First-principles data

With PBEsol, we obtain for the (101) face of Au₂SiTe₄ in I4̄2m (10.4 Å film) a workfunction of 4.87 eV.

Calculations on the (101̄0) face of PoY in Fm3̄m (6.3 Å film) with HSE06 yield a workfunction of 3.28 eV.

With r2SCAN, we obtain for the (101) face of In₂LaPd₄ in I4/mmm (4.4 Å film) a workfunction of 4.36 eV.

With PBEsol, we obtain for a (11-20) film of LaScSe2 (about 12 Å thick (on the ordered crystal's own axes), with Sm for the outermost La) a workfunction of 2.88 eV.

With r2SCAN, we obtain for the (11-20) surface of Mn2IrN in P-6m2 (11.9 Å film) (remark: doubtful: the cells may be in different spin or electronic states, so their differences needn't come from the stated change) a workfunction of 4.13 eV.

With r2SCAN, we obtain for the (112̄0) face of KS₂Ti in R3m (5.3 Å film) a workfunction of 3.02 eV.

Calculations on the (100) surface of WCo2Ni in I4/mmm (3.6 Å film) with HSE06 yield a workfunction of 4.78 eV.

With HSE06, we obtain for a (110) film of Fe5CoNi4 (about 8 Å thick ({310} on the underlying tetragonal axes), with Pd for the outermost Fe) (remark: doubtful: the cells may be in different spin or electronic states, so their differences needn't come from the stated change) a workfunction of 4.20 eV.

With HSE06, we obtain for a (001) film of Sr2PdIn2 (about 11 Å thick (on the ordered crystal's own axes), with Sn for the outermost In) a workfunction of 3.29 eV.

Calculations on the (100) face of FeRu₃Sc₄ in I4/mmm (4.5 Å film) with PBEsol yield a workfunction of 3.70 eV.

Calculations on a (110) slab of ordered MgZr₀.₅Ti₀.₅ (about 8 Å thick, with Ag for the outermost Mg) with LDA (remark: doubtful) yield a workfunction of 3.93 eV.

With PBEsol, we obtain for the (001) face of AsRu₆Ti₅ in Immm (19.3 Å film) a workfunction of 4.64 eV.

With vdW-DF-cx, we obtain for a (311) slab of IrSn₂ (about 8 Å thick) a workfunction of 4.66 eV.

Calculations on a (001) film of La3Ga2Ge4 (about 8 Å thick (on the ordered crystal's own axes), with Zn for the outermost Ga) with PBEsol yield a workfunction of 3.81 eV.

With r2SCAN, we obtain for the (110) surface of TiRuCoAl in F-43m (8.3 Å film) a workfunction of 4.50 eV.

With r2SCAN, we obtain for the (112̄0) face of ordered Hf₀.₅Zr₀.₅B₂ in P6/mmm (4.7 Å film) a workfunction of 4.05 eV.